Simulation summary

At the PBEsol level, ZnCdMgTe$_{3}$ (Imm2, no. 44) shows an effective mass of electrons of 0.10 m₀.
At the r²SCAN level, Be$_{3}$MgTe$_{4}$ (P$\bar{4}$3m, no. 215) shows an effective mass of electrons of 0.42 m₀.
At the vdW-DF3-opt1 level, GaAl$_{2}$Li$_{3}$S$_{6}$ (Cm, no. 8) (remark: doubtful) shows an effective mass of electrons of 0.42 m₀.
According to HISS, Sn$_{3}$ZrS$_{7}$Se (Pm, no. 6) has an effective mass of electrons of 0.49 m₀.
According to r²SCAN, InAl$_{3}$Fe$_{6}$Si$_{6}$ (P1, no. 1) (remark: doubtful) has an effective mass of electrons of 1.26 m₀.
According to MN12-SX, SrBa$_{3}$O$_{4}$ (Cmmm, no. 65) (remark: doubtful) has an effective mass of electrons of 0.53 m₀.
At the r²SCAN+rVV10 level, a sheet of In2SSe2 (C2/m) (2 layers) shows an effective mass of electrons of 0.18 m₀.
At the r²SCAN+D3(BJ) level, a free-standing 2D crystal of PdP$_{2}$S$_{6}$ (C2, no. 5) (1L) shows an effective mass of electrons of 0.87 m₀.
At the HSE06 level, CoAgF$_{4}$ (Cmmm, no. 65) (remark: not the ground state; doubtful) shows an effective mass of electrons of 6.28 m₀.
According to mTASK, TiSiO$_{4}$ (P6$_{3}$mc, no. 186) has an effective mass of electrons of 3.00 m₀.
At the PBEsol level, Rb6TeSF2 (Fm-3m) shows an effective mass of electrons of 0.26 m₀.
According to TM, InSeO3F (P21/m) has an effective mass of electrons of 0.58 m₀.
According to SG4, InCs$_{2}$Br$_{3}$Cl$_{2}$ (Cm, no. 8) has an effective mass of electrons of 0.59 m₀.
According to r²SCAN, Ti4Ni3PtGe4 (P-43m) has an effective mass of electrons of 0.82 m₀.
According to r²SCAN, TaAlCa$_{2}$O$_{6}$ (P2$_{1}$/c, no. 14) has an effective mass of electrons of 1.42 m₀.
At the r²SCAN+D3(BJ) level, Te$_{4}$Bi$_{3}$AsCl$_{4}$ (Cm, no. 8) shows an effective mass of electrons of 0.31 m₀.